First-principles data

compound & space group & system & method & remark & result \\
\hline
Zn_1 on clean NiAl(110) & - & unreacted with the surface & r2SCAN+rVV10 & this method missed its lab check & adatom adsorption energy vs. free atom, sign chosen so that positive means bound 1.52 eV \\
amorphous SiOC (9 at.% C, no H, modeled as Si42C10O64) & - & reaction Si-O + CH3OH → Si-OCH3 + H-O of one molecule with one Si-O bond, at one 1.67 Å bond picked for a low transition state, with the attacked Si bonded to 4 O, and the leaving O to 2 Si at an angle of 133° to the bond & PBE0-D3(BJ) on r2SCAN+rVV10 geometries & the same calculation in r2SCAN+rVV10 missed its lab check on reaction energies; the glass is a bond-switching model & reaction energy relative to the gas-phase molecule and the pristine glass (negative = exothermic) -1.82 eV \\
V_O with added H near the a-La2O3/a-HfO2 interface & - & 0.5 Å into the amorphous HfO2 from interface 1 & HSE06 & one site in one model; a lower structure may be missing; the passivant doesn't stay bonded at the defect; includes a wider rearrangement of the stack; not checked against measurements & binding energy (positive if bound) relative to interstitial H 3.5 Å into the amorphous HfO2, Fermi level at the VBM of amorphous La2O3 0.81 eV \\
amorphous 1:3:6 indium-gallium-zinc oxide & - & Zn atom (bonded to 4 O at 1.89 to 2.12 Å), defect-free, quenched sample 7 & r2SCAN & such values missed their lab check; a learned potential made the glass & ⁶⁷Zn quadrupolar coupling constant C_Q -22.0 MHz; asymmetry parameter η of the electric field gradient tensor 0.04 \\
near-interfacial V_O in model 2 of an amorphous SiO2/InGaZnO4 bilayer, both layers amorphous & - & 3.2 Å into the amorphous InGaZnO4 from interface 1 & r2SCAN & one site in one model; one charge is only metastable; the glass itself may hold the carrier; the defect moves or rebonds away from this site; a lower state of another sort isn't counted; an unsure charge correction; a lower structure may be missing; the same calculation in HSE06 missed its lab check & defect level (+2/0) above E_V of a-InGaZnO4 1.98 eV \\
cadmium telluride & - & Na_Cd-Vac_Te associate, charge -1, atom: Cd with 1 Cd at 2.87 Å, 3 Te at 2.95 to 3.15 Å and 1 Na at 3.53 Å, 2.1 Å from the defect & HSE06 ΔSCF on r2SCAN geometries & such values missed their lab check, which had only other elements & ΔBE(Cd 3d) vs. defect-free bulk -0.37 eV \\
amorphous InGaZnO4 & - & In atom (with a share of the trapped electrons; neighbours O at 2.16, 2.18, 2.43 and 2.59 Å; nearest metal Ga at 2.75 Å; 1.73 Å from the defect) at an O vacancy with one H 4.0 Å away (charge -1; as H on metal; the missing O was bonded to 1 In, 1 Ga and 1 Zn; the metals nearest to the vacant site are Ga at 1.4 Å, In at 1.7 Å, Zn at 2.2 Å, Zn at 3.3 Å and In at 3.5 Å) & r2SCAN & not checked against measurements; a learned potential made the glass; metals trap two of the electrons, and in HSE06 such forms are almost never as stable as charge +1; without the cell's charged background, about 0.2 eV higher per unit of positive charge; with the core hole its sign may differ & initial-state ΔBE(In 1s) vs. the In mean in the defect-free film 0.41 eV; initial-state chemical shift of the In 1s XPS binding energy from the same atom's defect-free value 0.26 eV \\
germanium & - & Bi_Ge-C_Ge associate, at the measured lattice, charge -1, C3v symmetry, atom: the defect's C, with 3 Ge and 1 Bi as neighbours & r2SCAN & the structure may be metastable in r2SCAN; may depend on the cell's size and k-points & largest wavenumber from the one-atom partial Hessian (rest of the lattice frozen) 566 1/cm; single-atom vibrational frequency along the axis of intermediate stiffness with all other atoms frozen 566 1/cm; lowest principal Einstein frequency of the atom with the rest of the lattice held fixed 243 1/cm \\
m-hafnia & - & Ba_Hf-Cu_i associate, charge 0, spin 1/2, about C1 symmetry, nucleus: O with 1 Cu at 1.93 Å and 3 Hf at 2.11 to 2.22 Å, 1.93 Å from the atom with the most spin & r2SCAN on HSE06 geometries & in a test radical the isotropic part was over 25% off the all-electron value & isotropic ¹⁷O hyperfine constant A_iso -43.9 MHz; anisotropic ¹⁷O hyperfine coupling constant b (A∥ = a + 2b) -18.8 MHz \\
aluminum nitride & - & Ge_Al-Zr_Al associate, charge +1, spin 1/2, about Cs symmetry, nucleus: Al with 4 N at 1.85 to 1.90 Å, 3.2 Å from the atom with the most spin, mean of 2 alike & r2SCAN on HSE06 geometries & this charge is never the stable one & Voronoi spin population of the atom 0.005 electrons \\
reaction Rh(cod)(Cp)* → Rh(Cp)* + cod* on Rh(100) & - & cod: 1,5-cyclooctadiene & harmonic transition-state theory on RPBE//rev-vdW-DF2 & a much lower path may exist; DFT didn't follow the whole path & log10 of the forward rate coefficient in s⁻¹ at 200 °C -16.0; log10 of the forward rate coefficient in s⁻¹ at 300 °C -10.8; log10 of the forward rate coefficient in s⁻¹ at 400 °C -7.2; log10(k_rev/s⁻¹) at 300 °C, per site at unit coverages -19.8; common logarithm of the reaction probability per molecule striking the surface from the gas at 300 °C -25.9 \\
amorphous oxide of In and Ga in the atomic ratio 1:2 & - & In atom (bonded to 4 O and 1 H; to 5 O without the defect; 1.95 Å from the defect) at an O vacancy holding one H (charge +1; as H on metal; the missing O was bonded to 1 In and 2 Ga; nearest metals Ga at 1.7 Å, In at 2.2 Å, Ga at 2.4 Å, In at 3.2 Å and Ga at 3.6 Å) & r2SCAN & not checked against measurements; a learned potential made the glass; without the cell's charged background, about 0.2 eV higher per unit of positive charge; with the core hole its sign may differ & initial-state ΔBE(In 1s) vs. the In mean in the defect-free film 0.74 eV; initial-state chemical shift of the In 1s XPS binding energy from the same atom's defect-free value 0.50 eV \\
Si3H8* → SiH3SiHSiH3* + H* on a CoSi(100) slab (Co/Si-terminated) with a preadsorbed Cp coverage of 1.9 nm⁻² & - & 1.56 nm² cell & r2SCAN+rVV10//rev-vdW-DF2 & not checked against measurements; an adsorbate has partly split; an adsorbed state may be short-lived; it may split as it lands; the slab's lower magnetic state isn't used & reaction energy relative to isolated adsorbed species, without coadsorbate interactions -0.54 eV \\
amorphous Al2O3 with a surface OH density of 7.2 nm⁻² & - & C atom (bonded to 2 H and 2 C) of intact adsorbed (3-aminopropyl)triethoxysilane, coverage 0.45 per nm² & r2SCAN on r2SCAN+rVV10 geometries & one small patch, and a learned potential made the glass; the surface is metastable, as it has a lower form & Bader effective charge of carbon in the ground state 0.03 e; net Bader charge of the core-ionized carbon atom, core-hole charge included -1.07 e; increase in the adsorbate's Bader electron population with the core hole (an overestimate of the charge transfer) 0.08 \\
Si(001)-(2×1) reconstructed surface with no other adsorbates & - & reaction CH3* → CH2* + H* (decomposition of an adsorbed fragment; the group's H moves to a surface Si atom that is bonded to its site, and its C atom bonds to a surface Si atom that is bonded to its site) at neighbouring atoms of two dimers in one row (Si-CH3 and Si-H), 2.36 nm² cell & r2SCAN+rVV10 & its k-points omit Γ, so the gap may be too wide & vacuum-referenced highest occupied level of the unreacted slab -5.12 eV; E_LUMO of the slab vs. vacuum (before the step) -4.57 eV \\
zinc-blende ZnS & - & Ru_Zn & G0W0 from r2SCAN + r2SCAN relaxation energies & less sure for a partly filled d or f shell; the host's gap may be too narrow; not converged with the cell's size; not checked against measurements & double donor level (+2/+1) above E_v 0.89 eV \\
titanium aluminide & P4/mmm & free-standing 1.39 nm thick (111) film, indices of the four-atom cell, 6 atomic layers, 300 K, current along [1-10] & PBEsol on rescaled r2SCAN geometries & not checked against measurements; a lower magnetic state may have been missed & G_ball/W (ΔE_F = -0.2 eV) 11.1 G₀/nm; G_ball/W (ΔE_F = -0.1 eV) 11.0 G₀/nm; G_ball/W (ΔE_F = +0.1 eV) 10.2 G₀/nm; G_ball/W (ΔE_F = +0.2 eV) 9.60 G₀/nm \\
4H-silicon carbide & - & Ge_Si-Vac_C associate, on the hexagonal site of Si and the quasi-cubic site of C, net spin 1 μB at charge -1 and 0 μB at charge -2 & HSE06 & such energies were too low in their lab check & Franck-Condon photoionization energy for electron release from charge -2 1.00 eV; vertical emission energy for radiative capture of a hole by the defect in charge state -2 2.14 eV \\
(101) surface of α-cristobalite SiO2 with a single-silanol density of 4.9 nm⁻² & - & C atom (in C12H29O4Zr; bonded to H, O and 2 C; C-O 1.40 Å, C-C 1.52 Å; one of 3 alike) of reacted Zr(OiPr)4 (turned into C12H29O4Zr (with H from the slab, on O)), coverage 0.61 per nm² & r2SCAN ΔSCF on r2SCAN+rVV10 geometries & not checked against measurements; other products may be lower & core-level C 1s binding-energy shift (relative to C bonded to H, O and 2 C in gaseous Zr(OiPr)4) -0.36 eV; initial-state part of the C 1s shift (relative to C bonded to H, O and 2 C in gaseous Zr(OiPr)4) 0.18 eV; final-state (screening) part of the C 1s shift (relative to C bonded to H, O and 2 C in gaseous Zr(OiPr)4) -0.54 eV \\
heavily doped CdTe (F-43m) with 3.12% substitution of Te by Cl ([Cl] = 4.5×10²⁰ cm⁻³) & - & periodic array of neutral dopants, at the undoped r2SCAN+rVV10 lattice, no spin-orbit coupling & TASK on r2SCAN geometries & not checked against measurements; the Fermi level is uncertain; the sampled k-points may miss some valleys & penetration of the Fermi level into the conduction band 0.841 eV \\
Fe diffusion in fcc Al (bulk) & - & - & PBEsol & the same calculation in r2SCAN missed its lab check & migration energy of the substitutional iron–aluminum vacancy complex 1.50 eV; migration barrier of the Fe interstitial or interstitialcy 1.20 eV \\
Si-O scission by HOAc (aqueous, SiO2 modeled as the cluster SiF3-OSiH3) & - & 3 further explicit waters, etchant at 1 mol/L, associative path & r2SCAN-D4/SMD//B3LYP-D4 & this method missed its lab check & G(reactant complex) − G(separated reactants) at 25 °C 22.6 kJ/mol; ΔG‡(TS1) vs. separated reactants (Si–O formation, 25 °C) 37.3 kJ/mol; Gibbs free energy of the first intermediate (adduct) relative to the separated reactants at 25 °C 8.1 kJ/mol; Gibbs energy of the Si–O bond-forming transition state (TS2) at 25 °C measured from the reactants at infinite separation 26.1 kJ/mol; Gibbs free energy change from the separated reactants to the second intermediate, an adduct, at 25 °C 9.9 kJ/mol; TS3 Gibbs energy vs. free reactants (2 H transfers, 25 °C) 23.4 kJ/mol \\
interstitial O in amorphous In-Ga-O with an In/Ga atomic ratio of 3/1 & - & at a site where it rests at charge 0 as a peroxide ion, with O bonded to In at 2.16 Å, In at 2.25 Å, In at 2.45 Å, and O bonded to Ga at 2.01 Å, In at 2.10 Å & r2SCAN & a learned potential made the glass; not checked against measurements, and a related check on crystals missed; the RPA puts such levels lower in energy; one site in one model & transition level (0/-2) below E_c 0.53 eV \\
oxygen vacancy (V_O) in the vicinity of the β-Ga2O3(-201)/amorphous SiO2 interface & - & 3.8 Å into the β-Ga2O3 from interface 2, at a site bonded to 3 Ga & HSE06 & one site in one model & net spin magnetic moment in charge state 0 0.00 μB; nearest Ga–Ga spacing across the vacancy for q = 0 2.50 Å \\